Simulation summary

SiO2 [#141], at a pressure of 8 GPa by r2SCAN meta-GGA (remark: doubtful: it includes the strain energy of another functional's geometry) -> enthalpy relative to the Ibam phase -374.3 meV/atom